First-principles data

inward diffusion of N at the stepped Ru(10-15) surface, the most weakly bound atom of an adsorbed layer of 9.9 N atoms/nm² (10 per cell), with the others left on the surface, from its most stable site on the surface to that up to 2.15 Å deep | rev-vdW-DF2 (remark: not checked against measurements; metastable, as a structure with two adatoms bonded lies lower; rough, as the saddle is mainly a motion of other atoms; the saddle leads to a state with another adatom moved) | ZPE correction to the activation energy: -0.02 eV | pre-exp. factor (300 °C): 7.5e+12 s⁻¹